Simulation summary

| compound | symmetry | theory | remark | directionally averaged hole effective mass (harmonic mean) [mₑ] |
|---|---|---|---|---|
| PbB2O3F2 | P31m | LDA | doubtful | 1.706 |
| Ca$_{2}$SrBaAs$_{2}$O | I4mm | r2SCAN | - | 0.324 |